When a N atom occupying an O lattice site next to the O vacancy in B4 ZnO is calculated with DFT (r2SCAN), the E_rel (lowest found at r = 4.56 Å, q = +1, zero at the nearest pair) is 0.31 eV.
When the (121) surface of Ca2SiS4 (Pnma) (ending in S over 2 S) is calculated with DFT (r2SCAN), the surface formation energy is 0.56 J/m2.
When a Zr atom occupying an Y lattice site in M-YTaO4 (under the most favorable growth conditions for the defect) is calculated with r2SCAN with HSE06 band edges, the defect formation energy of the +1 charge state for E_F at the valence band edge is -3.85 eV, the defect formation energy of the 0 charge state for E_F at the valence band edge is 0.87 eV and the defect formation energy of the -1 charge state for E_F at the valence band edge is 6.38 eV.
We ran r2SCAN+rVV10 with HSE06 band edges on a N atom occupying a S lattice site in 2H-MoS2 (under the most favorable growth conditions for the defect) and found that its defect formation energy of the 0 charge state for E_F at the valence band edge is 1.68 eV and its defect formation energy of the -1 charge state for E_F at the valence band edge is 1.82 eV.
When the (001) face of SnVO(PO4) (P-1) (SnO-terminated, with O beneath) is calculated with r2SCAN+U, the surface formation energy is 0.67 J/m2.
We ran r2SCAN+rVV10 on a (010)-oriented Ba3Sn2O7 surface (Cmmm) (O-terminated, with Ba beneath) and found that its surface relaxation Δz of the outer O atoms (relative to the slab center, outward positive) is 0.00 Å.
We ran r2SCAN+rVV10 on a randomly substituted solid solution of Al0.933V0.067Sb (F-43m) and found that its average first-neighbour Al–Sb interatomic distance is 2.67 Å and its average first-neighbour V–Sb interatomic distance is 2.68 Å.
We ran r2SCAN with HSE06 band edges on the O vacancy in Na2PdO2 (Immm) and found that its ZPL energy for hole capture by the -1 charge state is 2.34 eV, its reorganization energy for hole capture by the q = -1 defect is 0.59 eV, its ⟨ħω⟩ (h⁺ capture, initial q = -1) is 48 meV, its lower bound on the Huang–Rhys factor S for hole capture in charge state -1 is 12.1, its classical barrier for nonradiative hole capture in charge state -1 is 1.31 eV and its E_em (radiative h⁺ capture, initial charge -1) is 1.75 eV.
When a (111)-oriented half-Heusler TiCoAs surface (Ti-terminated, with Co beneath, from the bulk band edges) is calculated with DFT (r2SCAN), the electron affinity is 2.67 eV.
When a (001)-oriented SbOCl surface (P2_1/c) (SbO-terminated, with Cl beneath, from the bulk band edges) is calculated with DFT (r2SCAN), the electron affinity is 2.77 eV.
When a (010)-oriented BaMnO2Se surface (Cmcm) (Se-terminated, with Ba beneath) is calculated with DFT (r2SCAN), the occupied surface-state energy relative to the VBM is 0.23 eV and the average surface stress (f_xx + f_yy)/2 (positive in tension) is 1.0 N/m.
We ran r2SCAN+rVV10 with HSE06 band edges on the Zn vacancy in ZnAlSbTe (R3m) (under the most favorable growth conditions for the defect) (remark: further charges may be stable) and found that its energy of defect formation with the Fermi level at the gap centre is 0.55 eV.
When a (010)-oriented orthorhombic CaZrO3 surface (Pnma) (O-terminated, with Zr beneath, from the bulk band edges) is calculated with DFT (r2SCAN), the ionization energy is 6.32 eV.
We ran r2SCAN+rVV10 on a randomly substituted solid solution of W0.875Cr0.125Te2 (P6_3/mmc) and found that its enthalpy of formation is -0.09 eV atom⁻¹.
We ran DFT (r2SCAN) on a (01-1)-oriented Ba3Te4O11 surface (P-1) (O-terminated, with O, half a plane of O, Te and Te beneath, from the bulk band edges) and found that its ionization energy is 6.05 eV.
We ran r2SCAN with HSE06 band edges on Li on Be's site in Na2BeSiO4 (P21/c) (remark: further charges may be stable) and found that its number of unpaired electrons (q = 0) is 1 and its number of unpaired electrons (q = -1) is 0.00.
When AgOs2O2Br6 (Cm) is calculated with r2SCAN+rVV10, the shortest Os–O bond length is 1.83 Å, the shortest Os–Br bond length is 2.48 Å and the shortest Ag–Br bond length is 2.72 Å.
When La on Ca's site in CaF2 (Pnma) is calculated with r2SCAN with HSE06 band edges (remark: further charges may be stable), the number of unpaired electrons (q = +1) is 0.00 and the number of unpaired electrons (q = 0) is 1.
When a (1-10)-oriented FeVO4·H2O surface (P-1) (terminated by H (out of H2O), with OH (out of H2O) and O beneath, from the bulk band edges) is calculated with hybrid DFT (HSE06), the ionization energy is 8.26 eV.
We ran r2SCAN+U+rVV10 on a (10-1)-oriented CsTi2Cl7 surface (P2_1/m) (Cl-terminated, with 2 Cl beneath, from the bulk band edges) and found that its ionization energy is 6.26 eV.
We ran hybrid DFT (HSE06) on a (101)-oriented InAlN2 surface (I-42d) (terminated by half a plane of N, with In beneath, from the bulk band edges) and found that its electron affinity is 2.60 eV.
When the neutral W vacancy in WAl12 (Im-3) (under tungsten-rich conditions) is calculated with DFT (r2SCAN), the formation enthalpy is 2.10 eV.
We ran RPA+ on HSE06's orbitals on S_i migration in β-Ga2O3 (neutral) (remark: this method missed its lab check) and found that its migration barrier along [0 1 0] is 0.38 eV.
We ran hybrid DFT (HSE06) on a C atom occupying an Al lattice site next to the Al vacancy in α-Al2O3 (remark: shallow levels aren't counted) and found that its most positive stable charge state is 3 e.